Relaxed structures from a DFT study of these cases:
- rutile TiO2 with 1 In for Ti and 1 V for Ti in 16 formula units; lowest arrangement found, stress-free
- anatase TiO2 with 1 In for Ti and 1 V for Ti in 16 formula units; lowest arrangement found, stress-free
- α-PbO2-type TiO2 with 1 In for Ti and 1 V for Ti in 16 formula units; lowest arrangement found, stress-free

They can include metastable forms, forms that only their symmetry keeps from distorting, and reference structures, such as a clean host or a free molecule. Many lattices were held, and may come from another functional. Learned potentials proposed many of the starting structures, and made any amorphous part.

A crystal, started in the rutile structure (1 In, 32 O, 14 Ti and 1 V atoms), loosely relaxed in PBEsol with the lattice free:
48
Lattice="4.6265 4.6223 5.9125 4.6255 4.6272 -5.9153 -4.6052 4.6059 -5.9162" pbc="T T T"
O 0.928 8.335 -10.37
O -1.374 7.805 -8.889
Ti -0.042 9.16 -8.896
O 1.431 10.619 -8.886
Ti 2.346 6.931 -7.481
O 0.899 8.301 -7.4
Ti 2.291 11.496 -7.445
O 1.41 5.991 -5.903
O 3.171 7.766 -5.943
Ti -0.027 9.153 -5.94
O 1.463 10.603 -5.942
O 3.259 12.392 -5.939
Ti 4.61 13.789 -5.943
O 3.709 5.499 -4.451
Ti 2.383 6.963 -4.494
O 0.904 8.293 -4.458
Ti 2.306 11.479 -4.465
O 0.897 3.718 -4.392
O -0.854 5.486 -4.386
O 5.564 8.288 -4.298
O 3.688 10.172 -4.325
V 0.104 4.81 -3.073
O -1.418 3.173 -2.958
O 1.388 5.984 -2.983
O -1.386 7.816 -2.966
O 3.213 7.814 -2.992
Ti -0.022 9.167 -2.984
O 1.431 10.606 -2.985
O 6.039 10.634 -2.985
Ti 4.569 9.3 -2.926
O 0.931 3.666 -1.716
O -0.903 5.504 -1.741
Ti 2.199 2.328 -1.519
O 3.74 5.529 -1.498
O 0.941 8.327 -1.497
O 5.541 8.318 -1.471
Ti 2.43 7.009 -1.401
O 3.748 10.113 -1.448
In 0.044 4.622 -0.05
O 1.386 1.426 -0.015
O 3.176 3.221 -0.015
O 1.511 6.1 -0.035
O 3.267 7.85 0.011
Ti 4.754 9.257 -0.044
Ti 2.194 2.349 1.461
O 3.744 5.513 1.462
Ti 2.351 6.934 1.494
O 3.716 5.488 4.427

A crystal, started in the rutile structure (InTi14VO32), loosely relaxed in PBEsol with the lattice free:
{"group": "Cm", "cell": {"a": 11.823, "b": 13.051, "c": 8.811, "beta": 132.14}, "sites": [["In", "2a", 0.3731, 0.5, 0.4997], ["O", "2a", 0.0209, 0.5, 0.792], ["O", "2a", 0.0353, 0, 0.8215], ["O", "2a", 0.2128, 0.5, 0.1767], ["O", "2a", 0.2246, 0, 0.2011], ["O", "2a", 0.2773, 0.5, 0.8066], ["O", "2a", 0.2789, 0, 0.8061], ["O", "2a", 0.4729, 0.5, 0.1973], ["O", "2a", 0.4735, 0, 0.1978], ["O", "4b", 0.0012, 0.1526, 0.0035], ["O", "4b", 0.0139, 0.1027, 0.5003], ["O", "4b", 0.0253, 0.2499, 0.3032], ["O", "4b", 0.2229, 0.2498, 0.6966], ["O", "4b", 0.2343, 0.3988, 0.4993], ["O", "4b", 0.247, 0.348, 0.996], ["O", "4b", 0.2512, 0.1524, 0.0035], ["O", "4b", 0.259, 0.0955, 0.5009], ["O", "4b", 0.2765, 0.2538, 0.3052], ["O", "4b", 0.4714, 0.2539, 0.6942], ["O", "4b", 0.4918, 0.0964, 0.4996], ["O", "4b", 0.4982, 0.1519, 0.9964], ["Ti", "2a", 0.007, 0, 0.009], ["Ti", "2a", 0.1179, 0.5, 0.515], ["Ti", "2a", 0.1306, 0, 0.515], ["Ti", "2a", 0.2508, 0, 0.0138], ["Ti", "2a", 0.2617, 0.5, 0.0125], ["Ti", "2a", 0.4983, 0, 0.0129], ["Ti", "4b", 0.1159, 0.2504, 0.9912], ["Ti", "4b", 0.2424, 0.2594, 0.4953], ["Ti", "4b", 0.3663, 0.2499, 0.992], ["Ti", "4b", 0.4919, 0.2508, 0.4921], ["V", "2a", 0.3777, 0, 0.5275]]}

A crystal, started in the rutile structure (InTi14VO32), loosely relaxed in PBEsol with the lattice free:
{"group": "Cm", "cell": {"a": 11.829, "b": 13.023, "c": 8.815, "beta": 132.1}, "sites": [["In", "2a", 0.4938, 0, 0.994], ["O", "2a", 0.0976, 0.5, 0.696], ["O", "2a", 0.1008, 0, 0.7019], ["O", "2a", 0.1511, 0, 0.2963], ["O", "2a", 0.1578, 0.5, 0.3167], ["O", "2a", 0.3366, 0, 0.6753], ["O", "2a", 0.3523, 0.5, 0.6987], ["O", "2a", 0.4022, 0.5, 0.3065], ["O", "2a", 0.406, 0, 0.3085], ["O", "4b", 0.0972, 0.2528, 0.1943], ["O", "4b", 0.1236, 0.1519, 0.4966], ["O", "4b", 0.128, 0.3473, 0.5036], ["O", "4b", 0.131, 0.0957, 0.9987], ["O", "4b", 0.1374, 0.3982, 0.0006], ["O", "4b", 0.1523, 0.2508, 0.8033], ["O", "4b", 0.3483, 0.2505, 0.1967], ["O", "4b", 0.3568, 0.0998, 0.0015], ["O", "4b", 0.3741, 0.1529, 0.4975], ["O", "4b", 0.3771, 0.348, 0.5037], ["O", "4b", 0.3781, 0.4027, 0.9998], ["O", "4b", 0.4037, 0.2469, 0.8068], ["Ti", "2a", 0.1172, 0.5, 0.4955], ["Ti", "2a", 0.1226, 0, 0.4783], ["Ti", "2a", 0.2545, 0.5, 0.0001], ["Ti", "2a", 0.3661, 0.5, 0.489], ["Ti", "2a", 0.3757, 0, 0.495], ["Ti", "2a", 0.4876, 0.5, 0.9846], ["Ti", "4b", 0.0046, 0.2497, 0.5113], ["Ti", "4b", 0.1282, 0.2563, 0.0078], ["Ti", "4b", 0.2543, 0.25, 0.5107], ["Ti", "4b", 0.3764, 0.2436, 0.0084], ["V", "2a", 0.2223, 0, 0.9675]]}

A crystal, started in the rutile structure (InTi14VO32), loosely relaxed in PBEsol with the lattice free:
{"group": "Cm", "cell": {"a": 11.825, "b": 13.092, "c": 8.794, "beta": 132.24}, "sites": [["In", "2a", 0.0014, 0, 0.0041], ["O", "2a", 0.0245, 0.5, 0.8037], ["O", "2a", 0.032, 0, 0.7939], ["O", "2a", 0.2197, 0.5, 0.1959], ["O", "2a", 0.2417, 0, 0.2085], ["O", "2a", 0.2546, 0.5, 0.7816], ["O", "2a", 0.277, 0, 0.804], ["O", "2a", 0.4639, 0.5, 0.2051], ["O", "2a", 0.475, 0, 0.1993], ["O", "4b", 0.0035, 0.4017, 0.4993], ["O", "4b", 0.0264, 0.2504, 0.3038], ["O", "4b", 0.2208, 0.2472, 0.6922], ["O", "4b", 0.2433, 0.4043, 0.5027], ["O", "4b", 0.2467, 0.1528, 0.9993], ["O", "4b", 0.2474, 0.0968, 0.4937], ["O", "4b", 0.2484, 0.3484, 0.9959], ["O", "4b", 0.2761, 0.2521, 0.3042], ["O", "4b", 0.4692, 0.2488, 0.6915], ["O", "4b", 0.4977, 0.3395, 0.9967], ["O", "4b", 0.4983, 0.15, 0.9991], ["O", "4b", 0.4992, 0.4021, 0.4996], ["Ti", "2a", 0.1261, 0, 0.4947], ["Ti", "2a", 0.245, 0.5, 0.0116], ["Ti", "2a", 0.2602, 0, 0.0116], ["Ti", "2a", 0.3892, 0, 0.4998], ["Ti", "2a", 0.3917, 0.5, 0.5134], ["Ti", "2a", 0.4935, 0, 0.9944], ["Ti", "4b", 0.0022, 0.2517, 0.4983], ["Ti", "4b", 0.1275, 0.2516, 0.9977], ["Ti", "4b", 0.2508, 0.2408, 0.4968], ["Ti", "4b", 0.377, 0.2476, 0.9974], ["V", "2a", 0.1479, 0.5, 0.5174]]}

A crystal, started in the rutile structure (1 In, 32 O, 14 Ti and 1 V atoms), loosely relaxed in PBEsol with the lattice free:
48
Lattice="4.6267 4.6316 5.9139 4.6345 4.6317 -5.9201 -4.5991 4.6041 -5.914" pbc="T T T"
O 0.908 8.342 -10.365
Ti -2.21 6.952 -7.404
O 0.931 8.376 -7.382
Ti 2.32 7.077 -7.297
In 0.033 4.654 -5.923
Ti 4.649 4.76 -5.883
O -1.355 7.813 -5.93
O 3.242 7.89 -5.898
Ti 4.616 9.247 -5.927
O 1.533 6.151 -5.839
O 3.741 5.563 -4.45
O 5.552 8.388 -4.478
O 3.754 10.182 -4.477
Ti -2.206 6.95 -4.435
O 0.96 8.329 -4.446
O 0.955 3.693 -4.288
O -0.946 5.577 -4.292
V 2.152 7.035 -4.309
O 1.418 6.08 -3.081
O 3.196 7.829 -3.072
O -1.427 3.199 -2.969
O 3.223 3.243 -2.963
Ti 4.662 4.745 -2.999
O 6.02 6.051 -2.975
Ti 4.677 9.3 -3.044
Ti -0.09 4.532 -2.903
O 6.045 10.685 -2.939
O 5.561 8.305 -1.65
O 3.667 10.182 -1.649
O 0.908 3.746 -1.481
O -0.888 5.539 -1.484
O 3.703 5.555 -1.501
Ti 6.96 7.047 -1.498
O 0.912 8.353 -1.509
Ti 2.284 7.039 -1.399
Ti 4.619 4.79 -0.057
O 1.417 1.418 -0.01
O 1.404 6.054 -0.033
O 6.001 6.081 -0.01
O 3.151 7.79 0
O 7.808 7.897 -0.02
O 3.704 5.521 1.465
Ti 2.214 6.896 1.512
Ti 6.95 7.046 1.483
O 3.22 3.256 2.949
O 6.007 6.048 2.932
Ti 4.614 4.781 3.007
O 3.727 5.576 4.443

A crystal, started in the rutile structure (InTi14VO32), relaxed in PBEsol with the lattice free:
{"group": "Cm", "cell": {"a": 11.831, "b": 13.096, "c": 8.796, "beta": 132.26}, "sites": [["In", "2a", 0.3724, 0.5, 0.9983], ["O", "2a", 0.0978, 0.5, 0.1996], ["O", "2a", 0.1173, 0, 0.2169], ["O", "2a", 0.13, 0.5, 0.7916], ["O", "2a", 0.1538, 0, 0.8057], ["O", "2a", 0.3427, 0.5, 0.2108], ["O", "2a", 0.3491, 0, 0.2017], ["O", "2a", 0.4002, 0, 0.8069], ["O", "2a", 0.4111, 0.5, 0.7984], ["O", "4b", 0.0987, 0.2487, 0.6995], ["O", "4b", 0.1247, 0.1515, 0.0064], ["O", "4b", 0.1273, 0.3472, 0.0048], ["O", "4b", 0.1287, 0.097, 0.4998], ["O", "4b", 0.1291, 0.4032, 0.5089], ["O", "4b", 0.1543, 0.2525, 0.3113], ["O", "4b", 0.3488, 0.2497, 0.6998], ["O", "4b", 0.3684, 0.0968, 0.5056], ["O", "4b", 0.3757, 0.15, 0.0049], ["O", "4b", 0.3772, 0.3396, 0.007], ["O", "4b", 0.3776, 0.4018, 0.5038], ["O", "4b", 0.4046, 0.2472, 0.3123], ["Ti", "2a", 0.0078, 0, 0.4922], ["Ti", "2a", 0.0116, 0.5, 0.5019], ["Ti", "2a", 0.1192, 0.5, 0.9965], ["Ti", "2a", 0.1316, 0, 0.9922], ["Ti", "2a", 0.261, 0.5, 0.5106], ["Ti", "2a", 0.3829, 0, 0.0046], ["Ti", "4b", 0.0075, 0.2513, 0.0063], ["Ti", "4b", 0.1318, 0.2465, 0.506], ["Ti", "4b", 0.2571, 0.2474, 0.0062], ["Ti", "4b", 0.3811, 0.2586, 0.5059], ["V", "2a", 0.2576, 0, 0.4832]]}

A crystal, started in the rutile structure (InTi14VO32), relaxed in r2SCAN+rVV10 with the lattice free:
{"group": "Cm", "cell": {"a": 11.869, "b": 13.065, "c": 8.798, "beta": 132.41}, "sites": [["In", "2a", 0.3726, 0.5, 0.9978], ["O", "2a", 0.0986, 0.5, 0.1997], ["O", "2a", 0.1174, 0, 0.2172], ["O", "2a", 0.1313, 0.5, 0.792], ["O", "2a", 0.1545, 0, 0.806], ["O", "2a", 0.3435, 0.5, 0.2101], ["O", "2a", 0.35, 0, 0.2017], ["O", "2a", 0.4007, 0, 0.8064], ["O", "2a", 0.4115, 0.5, 0.7984], ["O", "4b", 0.0991, 0.2489, 0.6996], ["O", "4b", 0.1257, 0.1516, 0.0067], ["O", "4b", 0.1282, 0.3472, 0.005], ["O", "4b", 0.1291, 0.097, 0.4998], ["O", "4b", 0.1299, 0.4032, 0.5093], ["O", "4b", 0.155, 0.2526, 0.3114], ["O", "4b", 0.3494, 0.2498, 0.6999], ["O", "4b", 0.3687, 0.0966, 0.5052], ["O", "4b", 0.3764, 0.1501, 0.0047], ["O", "4b", 0.3778, 0.3397, 0.0073], ["O", "4b", 0.3782, 0.4018, 0.5039], ["O", "4b", 0.4053, 0.2472, 0.3125], ["Ti", "2a", 0.0066, 0, 0.4912], ["Ti", "2a", 0.0115, 0.5, 0.5022], ["Ti", "2a", 0.1188, 0.5, 0.9958], ["Ti", "2a", 0.1308, 0, 0.9914], ["Ti", "2a", 0.2595, 0.5, 0.509], ["Ti", "2a", 0.382, 0, 0.0042], ["Ti", "4b", 0.0052, 0.2515, 0.0065], ["Ti", "4b", 0.1303, 0.2462, 0.5065], ["Ti", "4b", 0.2549, 0.2479, 0.0065], ["Ti", "4b", 0.3792, 0.2586, 0.5058], ["V", "2a", 0.2578, 0, 0.4836]]}

A crystal, started in the rutile structure (InTi14VO32), relaxed in LDA with the lattice free:
{"group": "Cm", "cell": {"a": 11.736, "b": 12.96, "c": 8.721, "beta": 132.27}, "sites": [["In", "2a", 0.3726, 0.5, 0.9981], ["O", "2a", 0.0987, 0.5, 0.1999], ["O", "2a", 0.1179, 0, 0.2165], ["O", "2a", 0.1304, 0.5, 0.7911], ["O", "2a", 0.1545, 0, 0.8053], ["O", "2a", 0.3432, 0.5, 0.2109], ["O", "2a", 0.3498, 0, 0.2015], ["O", "2a", 0.4, 0, 0.8054], ["O", "2a", 0.4111, 0.5, 0.7976], ["O", "4b", 0.0999, 0.2487, 0.7002], ["O", "4b", 0.1256, 0.1515, 0.0068], ["O", "4b", 0.1287, 0.3474, 0.005], ["O", "4b", 0.1296, 0.4028, 0.5088], ["O", "4b", 0.1301, 0.0969, 0.4998], ["O", "4b", 0.1552, 0.2526, 0.3111], ["O", "4b", 0.3499, 0.2495, 0.7005], ["O", "4b", 0.3693, 0.097, 0.5057], ["O", "4b", 0.3767, 0.15, 0.0052], ["O", "4b", 0.3779, 0.3398, 0.0074], ["O", "4b", 0.3786, 0.4017, 0.5041], ["O", "4b", 0.4054, 0.2471, 0.3122], ["Ti", "2a", 0.0071, 0, 0.4928], ["Ti", "2a", 0.0102, 0.5, 0.5018], ["Ti", "2a", 0.1192, 0.5, 0.9967], ["Ti", "2a", 0.1306, 0, 0.9922], ["Ti", "2a", 0.2594, 0.5, 0.5081], ["Ti", "2a", 0.3815, 0, 0.0037], ["Ti", "4b", 0.0043, 0.2518, 0.0062], ["Ti", "4b", 0.1299, 0.2472, 0.5058], ["Ti", "4b", 0.2539, 0.2478, 0.0061], ["Ti", "4b", 0.3794, 0.2575, 0.5061], ["V", "2a", 0.2567, 0, 0.4847]]}

A crystal, started in the columbite structure (1 In, 32 O, 14 Ti and 1 V atoms), loosely relaxed in PBEsol with the lattice free:
48
Lattice="4.5586 5.5408 -0.0109 4.5412 -5.5264 -0.0144 0.0274 -0.0032 -9.7945" pbc="T T T"
O 3.66 -0.57 -9.576
O 3.365 -3.507 -9.472
O 8.077 -0.69 -9.427
O 3.316 2.118 -9.411
Ti 4.59 -4.582 -8.581
In 2.308 -1.82 -8.587
Ti 4.572 0.968 -8.58
Ti 6.871 -1.799 -8.548
O 5.799 -3.4 -7.775
O 5.581 -0.675 -7.782
O 0.954 -0.566 -7.666
O 5.757 2.051 -7.688
O 3.495 0.626 -6.992
O 8.038 0.668 -6.954
O 3.318 3.427 -6.953
O 3.392 -2.166 -6.807
Ti 4.564 -0.969 -6.125
Ti 2.272 1.782 -6.123
Ti 6.857 1.785 -6.099
Ti 4.552 4.612 -6.13
O 5.807 -2.111 -5.301
O 1.042 0.673 -5.28
O 5.603 0.657 -5.28
O 5.797 3.458 -5.299
O 3.31 -3.413 -4.459
O 3.524 -0.643 -4.489
O 8.044 -0.634 -4.499
O 3.326 2.119 -4.518
Ti 4.552 -4.553 -3.659
Ti 2.252 -1.777 -3.729
Ti 6.831 -1.781 -3.694
Ti 4.571 0.989 -3.696
O 5.793 -3.429 -2.856
O 1.053 -0.659 -2.861
O 5.824 2.122 -2.892
O 5.586 -0.644 -2.807
O 3.534 0.661 -2.079
O 8.076 0.663 -2.087
O 3.298 3.406 -2.058
O 3.42 -2.039 -2.032
Ti 2.312 1.746 -1.254
V 4.562 -1.012 -1.245
Ti 6.792 1.743 -1.248
Ti 4.542 4.555 -1.245
O 5.749 3.367 -0.582
O 5.715 -2.064 -0.475
O 1.069 0.621 -0.381
O 5.616 0.644 -0.429

A crystal, started in the columbite structure (1 In, 32 O, 14 Ti and 1 V atoms), loosely relaxed in PBEsol with the lattice free:
48
Lattice="4.5572 5.5383 -0.0055 4.5403 -5.5243 -0.0122 0.019 -0.006 -9.8005" pbc="T T T"
O 3.346 2.036 -9.551
O 8.22 -0.53 -9.519
O 3.32 -3.419 -9.401
O 3.521 -0.683 -9.404
Ti 2.264 -1.795 -8.597
In 6.857 -1.802 -8.6
Ti 4.506 -4.578 -8.532
Ti 4.562 0.935 -8.542
O 5.782 2.127 -7.764
O 5.759 -3.478 -7.702
O 1.042 -0.67 -7.747
O 5.491 -0.546 -7.677
O 8.039 0.654 -6.982
O 3.3 -2.116 -6.947
O 3.478 0.671 -6.942
O 3.395 3.38 -6.803
Ti 4.517 -0.958 -6.132
Ti 2.266 1.796 -6.083
Ti 6.814 1.848 -6.137
Ti 4.571 4.56 -6.105
O 5.766 -2.088 -5.285
O 1.034 0.663 -5.27
O 5.584 0.698 -5.285
O 5.808 3.421 -5.292
O 3.31 -3.418 -4.513
O 3.496 -0.625 -4.483
O 8.05 -0.626 -4.491
O 3.301 2.117 -4.453
Ti 4.537 -4.551 -3.683
Ti 2.294 -1.782 -3.66
Ti 6.808 -1.763 -3.692
Ti 4.587 0.991 -3.715
O 1.045 -0.652 -2.874
O 5.563 -0.631 -2.858
O 5.813 -3.431 -2.821
O 5.782 2.107 -2.833
O 3.305 -2.109 -2.066
O 8.083 0.682 -2.07
O 3.311 3.419 -2.06
O 3.434 0.704 -2.041
V 2.277 1.732 -1.256
Ti 4.532 4.534 -1.286
Ti 4.558 -0.997 -1.213
Ti 6.816 1.788 -1.212
O 5.729 -2.177 -0.561
O 1.166 0.708 -0.467
O 5.59 0.626 -0.395
O 5.801 3.42 -0.42

A crystal, started in the columbite structure (1 In, 32 O, 14 Ti and 1 V atoms), loosely relaxed in PBEsol with the lattice free:
48
Lattice="4.5516 5.5332 -0.0108 4.5497 -5.5317 -0.0114 0.024 -0.0006 -9.7943" pbc="T T T"
O 3.489 -0.66 -9.379
O 8.073 -0.617 -9.427
O 3.325 2.137 -9.381
O 3.418 -3.356 -9.228
Ti 6.826 -1.777 -8.657
Ti 4.609 -4.55 -8.576
Ti 2.293 -1.785 -8.524
Ti 4.549 0.972 -8.55
O 5.849 -3.408 -7.73
O 1.03 -0.664 -7.651
O 5.615 -0.689 -7.732
O 5.806 2.09 -7.748
O 3.302 -2.117 -6.889
O 3.52 0.639 -6.933
O 8.098 0.625 -6.944
O 3.424 3.476 -6.925
Ti 6.884 1.737 -6.171
Ti 4.582 -0.983 -6.129
Ti 2.264 1.745 -6.089
V 4.555 4.504 -6.128
O 5.713 3.475 -5.378
O 5.828 -2.118 -5.305
O 1.062 0.619 -5.313
O 5.616 0.645 -5.321
O 8.109 -0.68 -4.607
O 3.315 -3.428 -4.523
O 3.529 -0.666 -4.529
O 3.314 2.106 -4.509
Ti 4.567 -4.561 -3.693
Ti 2.331 -1.782 -3.67
Ti 6.832 -1.795 -3.668
Ti 4.576 0.982 -3.712
O 5.733 2.179 -3.019
O 5.808 -3.397 -2.873
O 1.083 -0.657 -2.874
O 5.63 -0.628 -2.843
O 8.166 0.556 -2.171
O 3.362 -2.029 -2.122
O 3.526 0.681 -2.057
O 3.327 3.412 -2.054
Ti 4.565 4.588 -1.266
Ti 4.557 -0.895 -1.199
Ti 2.298 1.8 -1.239
In 6.836 1.824 -1.225
O 5.792 -2.104 -0.415
O 1.05 0.684 -0.39
O 5.489 0.561 -0.314
O 5.753 3.5 -0.329

A crystal, started in the columbite structure (InTi14VO32), loosely relaxed in PBEsol with the lattice free:
{"group": "C2", "cell": {"a": 9.1, "b": 11.065, "c": 9.797, "beta": 90.22}, "sites": [["In", "2a", 0, 0.0839, 0], ["O", "4c", 0.1107, 0.5585, 0.1679], ["O", "4c", 0.1112, 0.5603, 0.6561], ["O", "4c", 0.1119, 0.4434, 0.4142], ["O", "4c", 0.1137, 0.9409, 0.42], ["O", "4c", 0.1152, 0.4418, 0.9154], ["O", "4c", 0.1155, 0.0621, 0.6645], ["O", "4c", 0.1191, 0.9347, 0.9081], ["O", "4c", 0.1228, 0.0552, 0.1823], ["O", "4c", 0.1243, 0.6876, 0.4213], ["O", "4c", 0.1312, 0.8097, 0.168], ["O", "4c", 0.1328, 0.3063, 0.1646], ["O", "4c", 0.136, 0.6891, 0.915], ["O", "4c", 0.1372, 0.8109, 0.6635], ["O", "4c", 0.1377, 0.1931, 0.4191], ["O", "4c", 0.1394, 0.3111, 0.6631], ["O", "4c", 0.1474, 0.1986, 0.907], ["Ti", "2a", 0, 0.5875, 0], ["Ti", "2b", 0, 0.0901, 0.5], ["Ti", "4c", 0.0007, 0.9118, 0.2565], ["Ti", "4c", 0.0015, 0.4111, 0.7534], ["Ti", "4c", 0.2443, 0.3432, 0.4959], ["Ti", "4c", 0.2472, 0.8362, 0.0017], ["Ti", "4c", 0.2492, 0.6636, 0.7487], ["Ti", "4c", 0.2493, 0.1638, 0.7525], ["V", "2b", 0, 0.5932, 0.5]]}

A crystal, started in the columbite structure (1 In, 32 O, 14 Ti and 1 V atoms), loosely relaxed in PBEsol with the lattice free:
48
Lattice="4.5434 5.5191 0.0152 4.5622 -5.5348 0.0127 -0.0301 -0.0024 -9.7923" pbc="T T T"
O 3.287 -3.421 -9.38
O 3.48 -0.65 -9.378
O 8.061 -0.637 -9.372
O 3.284 2.118 -9.394
Ti 4.58 -4.536 -8.596
Ti 2.233 -1.774 -8.561
Ti 4.52 0.989 -8.591
Ti 6.838 -1.78 -8.533
O 5.636 -0.604 -7.879
O 5.741 -3.392 -7.697
O 0.983 -0.618 -7.729
O 5.75 2.088 -7.664
O 3.157 -2.209 -6.985
O 3.465 0.73 -6.993
O 7.952 0.694 -6.871
O 3.295 3.458 -6.934
In 4.543 -0.949 -6.111
Ti 2.262 1.828 -6.083
V 6.837 1.789 -6.148
Ti 4.568 4.532 -6.057
O 1.008 0.656 -5.305
O 5.701 0.797 -5.266
O 5.773 3.441 -5.254
O 5.895 -2.198 -5.188
O 3.323 -3.379 -4.581
O 3.358 2.104 -4.477
O 8.073 -0.636 -4.45
O 3.464 -0.58 -4.343
Ti 4.54 -4.529 -3.675
Ti 2.273 -1.766 -3.64
Ti 6.831 -1.787 -3.641
Ti 4.521 1.001 -3.573
O 5.798 -3.43 -2.811
O 1.034 -0.624 -2.83
O 5.6 -0.643 -2.83
O 5.81 2.115 -2.815
O 3.332 -2.098 -2.031
O 3.523 0.686 -1.999
O 8.073 0.663 -2.034
O 3.331 3.414 -2.02
Ti 4.577 -0.976 -1.194
Ti 2.278 1.849 -1.219
Ti 6.845 1.802 -1.196
Ti 4.551 4.562 -1.211
O 5.802 -2.105 -0.396
O 1.047 0.684 -0.375
O 5.59 0.667 -0.412
O 5.77 3.412 -0.373

A crystal, started in the columbite structure (1 In, 32 O, 14 Ti and 1 V atoms), relaxed in PBEsol with the lattice free:
48
Lattice="4.5568 5.5286 -0.0105 4.553 -5.5254 -0.0107 0.0229 -0.0003 -9.7916" pbc="T T T"
O 3.335 -3.405 -9.397
O 3.533 -0.633 -9.368
O 8.084 -0.645 -9.377
O 3.34 2.116 -9.331
Ti 4.561 -4.542 -8.557
Ti 2.259 -1.778 -8.624
Ti 6.848 -1.775 -8.566
Ti 4.614 0.989 -8.58
O 5.82 -3.42 -7.772
O 5.594 -0.65 -7.687
O 1.084 -0.644 -7.745
O 5.844 2.122 -7.718
O 8.097 0.682 -6.967
O 3.41 -2.045 -6.925
O 3.569 0.63 -6.949
O 3.319 3.426 -6.922
Ti 2.349 1.742 -6.188
V 4.531 -1.012 -6.134
Ti 6.808 1.736 -6.071
Ti 4.583 4.568 -6.131
O 5.66 -2.103 -5.468
O 5.625 0.606 -5.272
O 1.102 0.678 -5.302
O 5.847 3.402 -5.324
O 3.548 -0.688 -4.586
O 8.191 -0.56 -4.596
O 3.354 2.046 -4.569
O 3.329 -3.417 -4.487
Ti 4.585 -4.575 -3.722
Ti 2.276 -1.81 -3.667
In 6.846 -1.815 -3.671
Ti 4.553 0.955 -3.621
O 5.802 2.128 -2.862
O 5.756 -3.478 -2.777
O 1.056 -0.682 -2.845
O 5.479 -0.558 -2.777
O 8.054 0.622 -2.074
O 3.307 -2.123 -2.042
O 3.475 0.66 -2.039
O 3.399 3.365 -1.889
Ti 6.862 1.785 -1.25
Ti 4.538 -0.965 -1.212
Ti 2.265 1.784 -1.162
Ti 4.54 4.583 -1.227
O 5.79 -2.089 -0.383
O 1.036 0.661 -0.363
O 5.604 0.676 -0.373
O 5.806 3.431 -0.391

A crystal, started in the columbite structure (1 In, 32 O, 14 Ti and 1 V atoms), loosely relaxed in r2SCAN+rVV10 with the lattice free:
48
Lattice="4.5528 5.5272 -0.0109 4.551 -5.5257 -0.0112 0.0238 -0.0004 -9.8012" pbc="T T T"
O 3.34 -3.402 -9.409
O 3.529 -0.63 -9.38
O 8.076 -0.644 -9.39
O 3.341 2.117 -9.344
Ti 4.563 -4.542 -8.568
Ti 2.259 -1.777 -8.632
Ti 6.846 -1.778 -8.575
Ti 4.608 0.988 -8.587
O 5.815 -3.418 -7.777
O 1.089 -0.641 -7.751
O 5.593 -0.648 -7.69
O 5.837 2.124 -7.725
O 3.563 0.626 -6.956
O 8.09 0.677 -6.979
O 3.413 -2.051 -6.931
O 3.321 3.421 -6.932
Ti 2.351 1.742 -6.189
V 4.531 -1.019 -6.141
Ti 6.807 1.731 -6.079
Ti 4.582 4.567 -6.135
O 5.653 -2.104 -5.466
O 5.626 0.601 -5.276
O 1.106 0.674 -5.305
O 5.838 3.396 -5.326
O 3.546 -0.684 -4.592
O 8.181 -0.558 -4.607
O 3.353 2.055 -4.571
O 3.332 -3.414 -4.494
Ti 4.583 -4.575 -3.723
Ti 2.274 -1.811 -3.671
In 6.842 -1.807 -3.675
Ti 4.549 0.954 -3.628
O 5.794 2.129 -2.863
O 5.75 -3.469 -2.785
O 1.057 -0.678 -2.847
O 5.48 -0.554 -2.775
O 8.043 0.615 -2.08
O 3.308 -2.128 -2.047
O 3.466 0.655 -2.046
O 3.398 3.361 -1.899
Ti 6.856 1.78 -1.251
Ti 4.536 -0.965 -1.215
Ti 2.261 1.785 -1.171
Ti 4.536 4.577 -1.227
O 5.783 -2.093 -0.382
O 1.038 0.657 -0.364
O 5.601 0.67 -0.371
O 5.798 3.423 -0.388

A crystal, started in the columbite structure (1 In, 32 O, 14 Ti and 1 V atoms), loosely relaxed in LDA with the lattice free:
48
Lattice="4.5182 5.4704 -0.0125 4.5185 -5.4706 -0.0109 0.0252 0.0014 -9.7219" pbc="T T T"
O 3.31 -3.367 -9.33
O 3.51 -0.624 -9.297
O 8.023 -0.636 -9.314
O 3.313 2.099 -9.263
Ti 2.247 -1.769 -8.556
Ti 4.528 -4.504 -8.502
Ti 6.798 -1.765 -8.507
Ti 4.574 0.97 -8.517
O 5.776 -3.381 -7.72
O 1.076 -0.633 -7.691
O 5.799 2.101 -7.667
O 5.55 -0.644 -7.631
O 3.378 -2.03 -6.873
O 3.542 0.619 -6.899
O 8.034 0.672 -6.92
O 3.292 3.39 -6.874
V 4.502 -0.994 -6.091
Ti 2.325 1.732 -6.146
Ti 4.549 4.53 -6.089
Ti 6.761 1.726 -6.032
O 5.622 -2.09 -5.431
O 1.09 0.668 -5.264
O 5.8 3.366 -5.29
O 5.576 0.593 -5.242
O 3.523 -0.679 -4.551
O 8.118 -0.554 -4.565
O 3.304 -3.375 -4.454
O 3.327 2.027 -4.539
Ti 4.548 -4.534 -3.689
Ti 2.263 -1.795 -3.64
In 6.793 -1.8 -3.647
Ti 4.515 0.939 -3.604
O 5.712 -3.441 -2.756
O 1.045 -0.669 -2.826
O 5.442 -0.554 -2.759
O 5.755 2.108 -2.846
O 7.99 0.612 -2.063
O 3.281 -2.104 -2.026
O 3.449 0.646 -2.027
O 3.37 3.324 -1.876
Ti 4.506 -0.948 -1.203
Ti 2.251 1.772 -1.157
Ti 6.801 1.772 -1.244
Ti 4.508 4.541 -1.221
O 5.745 -2.074 -0.382
O 1.028 0.65 -0.361
O 5.557 0.661 -0.372
O 5.759 3.388 -0.394
